{"formula": "sapphire (aluminum oxide)", "case": "Fe_i, spin state with total moment 1 μB for defect charge +3 and 0 μB for defect charge +2", "xc": "DD-r²SCAN", "remark": "the spin is unsure; a lower electronic state was found", "(+3/+2) CTL above the VBM [eV]": 2.92, "(+3/+2) CTL below the CBM [eV]": 7.23}
{"formula": "4H-SiC", "sg": "P63mc", "case": "C on Si's site next to vanadium (V, which isn't a vacancy) on Si's site, 4H polytype, charge 0, spin 1/2, on the quasi-cubic site of Si and the quasi-cubic site of Si, about C1 symmetry, nucleus: Si with 4 C at 1.87 to 1.89 Å, 3.06 Å from the atom with the most spin", "xc": "r²SCAN on HSE06 geometries", "spin density integrated over the atom's Voronoi cell [electrons]": 0.011}
{"formula": "SiO2(101) (α-cristobalite, 4.9 single silanols/nm²)", "case": "reaction O-Ti(OtBu)3* + H2O → O-Ti(OH)(OtBu)2* + tBuOH (co-reactant's ligand exchange; following O-H* + Ti(OtBu)4 → O-Ti(OtBu)3* + tBuOH; the grafted Ti is bonded to one O of the surface), computational cell spanning 1.63 nm^2", "xc": "transition-state theory on rev-vdW-DF2//r²SCAN+rVV10", "remark": "r2SCAN+rVV10 missed its lab check on barriers; a higher saddle may lie on the way; the products lie above the transition state", "log10 k for the surface reaction of the adsorbed reactant (k in s⁻¹, 300 °C)": 7.5, "log10 k for the surface reaction of the adsorbed reactant (k in s⁻¹, 400 °C)": 8.2}
{"formula": "(V_O + 2H) defect near the interface of amorphous HfO2 with a WS2 monolayer", "case": "within non-crystalline HfO2, 1.1 Å from interface no. 1", "xc": "TASK", "remark": "one site in one model; a metastable level in HSE06; the same calculation in HSE06 missed its lab check", "+1/0 transition energy above the valence-band top of single-layer WS2 [eV]": 0.95}
{"formula": "CuAl2", "sg": "I4/mcm", "case": "C16 structure, in shear on (110) along [001], other stresses relaxed", "xc": "r²SCAN", "remark": "the structure may change to another form before the highest stress; past the first instability in r2SCAN", "energy increase ΔE relative to the unsheared crystal at 38.5% shear strain [meV atom⁻¹]": 182.8}
{"formula": "adsorbate-free β-Ga2O3(010)", "case": "reaction GaCl3(DME)* + 3 H* (on O) → Ga vacancy holding 3 H + GaCl3(DME)(g) (DME = 1,2-dimethoxyethane) at a top Ga atom (originally bonded to 3 O), in-plane supercell area: 1.37 nm2", "xc": "ωB97M-V//r²SCAN+rVV10", "remark": "not checked against measurements; a state may be metastable; the surface is metastable, as it has a lower form", "desorption energy of the volatile etch product [eV]": 3.78}
{"formula": "monoclinic HfO2", "sg": "P21/c", "case": "Nb on Hf's site next to Si on Hf's site, charge 0, C1 symmetry, local vibrational mode: the 2nd highest of 2, mainly a stretch of O-Si", "xc": "r²SCAN", "remark": "its lab check passed, but had no case like this; may lie within the host's longitudinal optical band", "²⁸Si→³⁰Si isotope shift of the harmonic frequency for the defect's Si atom [cm⁻¹]": -7.0, "harmonic wavenumber shift Δν for ¹⁸O-for-¹⁶O substitution at one oxygen atom 1.66 Å from the defect's silicon [cm⁻¹]": -27.1}
{"formula": "the reaction Al(N(CH3)2)3* → Al(N(CH3)2)2* + N(CH3)2* on Al-terminated NiAl(100)", "xc": "optB88-vdW//rev-vdW-DF2", "remark": "the same calculation in rev-vdW-DF2 missed its lab check", "ETS − EIS, with the adsorbed reactant as initial state [eV]": 0.66, "apparent activation barrier, referenced to the gas-phase reactant [eV]": -2.86}